First-principles data

compound; space group; functional; result
Al5Co6Nb; Cmmm, No. 65; DFT (r2SCAN); "elastic stiffness constant C11 341 GPa; elastic stiffness constant C12 67.2 GPa; elastic stiffness constant C13 118 GPa; elastic stiffness constant C22 344 GPa; elastic stiffness constant C23 110 GPa; elastic stiffness constant C33 335 GPa"
Al4Ga2O9; P-3c1, No. 165; DFT (r2SCAN); bandgap (r2SCAN, SOC not included) 5.56 eV